amorphous HfO2 surface bearing 6.7 OH groups per nm², reaction [C4H12NSi]* + Ru(tmm)(CO)3 → [C4H12NSi]Ru(tmm)(CO)2* + CO (Ru(tmm)(CO)3 = tricarbonyl(trimethylenemethane)ruthenium) at a full inhibitor layer of bis(dimethylamino)dimethylsilane (bound by SiMe2(NMe2)2 + H* → SiC4H12N* + C2H7N; 1.7 per nm²), less one molecule per cell,, 1.19 nm² cell, gas at 10 Pa by transition-state theory on optB88-vdW//r2SCAN+rVV10 (remark: not checked against measurements; an unconfirmed saddle; one patch of a glass that a learned potential made; with estimated vibrations) → log10 of the rate constant from the adsorbed state in s⁻¹ at 250 °C -10.6
cubic Au (Fm-3m), unsupported 0.24-nm-thick nanosheet with (111) faces, made, 1 atomic layer, 300 K, current along [1-21] by PBEsol on rescaled r2SCAN geometries (remark: not checked against measurements) → ballistic conductance per unit width 2.88 G₀/nm, ballistic Landauer conductance per cross-sectional area G/A 0.948 ×10¹⁵ S/m², per-area ballistic conductance ratio (G/A)/(G/A)_bulk 1.07, fraction of bulk conductivity at the same constant scattering time 1.32
isolated system of one neutral silver atom and one neutral tungsten atom, lowest electronic state found, relative to the separate atoms by scalar-relativistic PBE0 (remark: not checked against measurements; lacks spin-orbit coupling, which matters here) → interaction energy at a separation of 1.8 Å 6.574 eV, interaction energy at a separation of 2 Å 1.872 eV, interaction energy at a separation of 2.2 Å -0.247 eV, interaction energy at a separation of 2.4 Å -1.120 eV
hexagonal wurtzite ZnO(0001) surface hydroxylated with 5.6 bridge-bonded OH per nm², reaction O-H* + InMe3 → O-InMe2* + CH4 (first ligand exchange), 1.08 nm² cell by r2SCAN+rVV10 (remark: the polar slab has an unscreened field) → In-O internuclear distance across the new bond in the optimized product structure 2.10 Å